DFT results

formula & symmetry & functional & calculated minimum direct band gap [eV] & calculated band gap in the presence of spin-orbit coupling [eV] \\
\hline
C$_{11}$H$_{11}$BrS$_{3}$Si & P$\bar{1}$ & DFT-HSE06 & 3.97 & 3.91 \\